First-principles data

At the HSE06 on r2SCAN geometries level, a Ga atom (bonded to 4 O; 3.78 Å from the defect) at interstitial H (charge -1; as H on metal; nearest metals Ga at 1.7 Å, In at 2.0 Å, In at 2.7 Å, Ga at 3.1 Å and Ga at 3.1 Å) in a-InGaZnO<sub>4</sub> (cooling rate 270 K/ps) (remark: such values missed their lab check; a learned potential made the glass; usually not the lowest form at this charge; the sign means little, as η is near 1) shows a ⁷¹Ga QCC (C_Q) of 13.1 MHz.